compound & space group & functional & E$_{f}$ [eV atom⁻¹] \\
\hline
YCoIn$_{4}$ & Cmcm, orthorhombic & r2SCAN & -0.28 \\